Simulation summary

Within r²SCAN+rVV10, the etch step NF3(g) → F (on 2 Ru) + 2 F (each on 3 Ru) + N (on 1 Ru) (NF3 breaking its N-F bond) on clean Ru(0001) (lateral cell area of 1.01 nm²) is found to have a qTS(Ru) of the reacting atom (Bader) of 0.00 e, a qTS(N) of the reacting atom (Bader) of 0.60 e and a qTS(F) of the reacting atom (Bader) of -0.33 e.